Computed values

1. CH3CH2O adsorbed on Ru(0001) precovered with 1.3 dmbd per nm², 1.59 nm² cell, dmbd: 2,3-dimethylbutadiene: rev-vdW-DF2 q_ads (Bader) -0.51 e, Δφ on adsorption -0.23 eV, maximum harmonic vibrational wavenumber of the adsorbate 3000 1/cm
2. perovskite BaTiO3 supercell of 8 formula units with 1 Ba replaced by La and another 1 by Na, lowest-energy config. found, stress = 0, SG Cm, pseudocubic a ≤ b ≤ c: PBEsol on r2SCAN+rVV10 geometries (remark: not checked against measurements) average barium Born charge along a 2.77 e, average Z*bb(Ba) 2.79 e, site-averaged BEC of Ba along c 2.79 e, average sodium Born charge along a 1.21 e, average Z*bb(Na) 1.23 e, site-averaged BEC of Na along c 1.23 e